Calculated properties

clinopyroxene zinc metasilicate, (100) facet, terminated by half a plane of Zn, with 2 O beneath, from the bulk band edges by HSE06 => ionization energy 7.4 eV
10H-ZnS in P63mc, (21-30) surface, ending in Zn3S3 over Zn4S4, from the bulk band edges by r2SCAN => ionization energy 6.4 eV; vs experiment: ZnS (phase not stated): ionisation energy 7.5 eV (photothreshold)
AgInCr4Se8 in No. 216, (100) facet, terminated by half a plane of Ag, with 2 Se beneath, from the bulk band edges by HSE06 => ionization energy 5.7 eV
calcium gallate in No. 33, (110) facet, terminated by half a plane of O, with 2 O and Ga beneath, from the bulk band edges by r2SCAN => ionization energy 7.0 eV
Mg2ZnSeS2 in Cmc21, (100) surface, ending in ZnSe over S, from the bulk band edges by HSE06 => ionization energy 7.2 eV
WP3O9 in No. 9, (10-1) facet, O-terminated, with O, O and W beneath, from the bulk band edges by r2SCAN+U => ionization energy 8.0 eV
Ba2Mg(BO3)2 in No. 166, (0001) facet, Ba-terminated, with BO3 beneath, from the bulk band edges by r2SCAN => ionization energy 3.6 eV
Ba3P6O6N8 in No. 147, (11-21) facet, N-terminated, with P beneath, from the bulk band edges by r2SCAN => ionization energy 6.0 eV
HfTi2Pd4Sb4 in No. 121, (110) facet, Pd-terminated, with Ti2Sb2 beneath, from the bulk band edges by HSE06 => ionization energy 4.6 eV
HgZn3S4 in No. 31, (100) facet, HgZnS2-terminated, with S beneath, from the bulk band edges by r2SCAN => ionization energy 6.0 eV
orthorhombic zinc monoantimonide, (100) facet, Sb-terminated, with Zn beneath, from the bulk band edges by r2SCAN => ionization energy 4.6 eV
CuCo4GaS8 in F-43m, (100) surface, ending in half a plane of Cu over 2 S, from the bulk band edges by HSE06 => ionization energy 5.9 eV